Hg₃CdZnS₂Te₃ (Pm) | GGA-PBEsol | volume: 29.2 Å³/atom